formula; symmetry; case; theory; remark; result
YbHg2; #191; (10-11)-oriented surface, 10.6 Å thick film; GAM; -; work function Φ 3.38 eV
Rb2AuCuTe2; C2/m; (100) surface, 8.0 Å film; HSE06; -; electron affinity χ 1.77 eV
Mg2Zn6S2Te5I; #8; pair arrangement: intermediate; r2SCAN; doubtful; calculated widest DOS gap near the Fermi level EF 1.442 eV
Hf2Ti2CrN4; #8; -; PBEsol; -; total magnetic moment per atom 0.03 μB per atom
GaAlNP; #31; neutral aluminum self-interstitial (Al_i), calculated in a cell of 32 atoms; PBEsol; -; largest displacement of a host atom 1.618 Å
ordered SrPb2Te0.5Se2.5; #5; -; PET-OMat-S (machine-learned potential); -; "VRH shear modulus G 22.05 GPa; E_VRH 56.28 GPa; highest Γ-point phonon frequency of the simulation cell 139.0 cm⁻¹; excess enthalpy over a mechanical mixture of Immm SrPb2Te3 and Immm SrPb2Se3 8.564 meV atom⁻¹; polycrystalline Poisson's ratio ν (Hill average) 0.276; polycrystalline longitudinal sound velocity 3.263 km/s"
EuAuAs; #194; germanium-for-arsenic substitution (GeAs), 1 out of 8; PBEsol; -; "spin polarization around the Fermi energy 96.57 %; total spin moment per cell 55.03 Bohr magnetons; maximum local spin moment 6.799 Bohr magnetons"
GdTaO4; #13; -; HSE06; -; "calculated widest DOS gap near the Fermi level EF 5.680 eV; calculated gap between the highest occupied and lowest unoccupied levels 5.680 eV; maximum local spin moment 6.936 Bohr magnetons"